DFT results

With PBEsol, we obtain for an As-for-Se substitution (site 1 of 3) in ordered CdS0.5Se0.5 (P3m1) (on 1 of 9 sublattice sites) a substitution energy of 1.99 eV.
Calculations on a Cd-for-In substitution in MgIn2TiN4 (P-6m2) (on 1 of 8 sublattice sites) with PBEsol yield a substitution energy of 1.53 eV.